orthorhombic PuIn5 (space group Cmmm) | DFT-r2SCAN | mass density: 8.88 g/cm3 | energy of cohesion: 2.78 eV atom⁻¹ | density of states at the Fermi level: 0.66 per eV per atom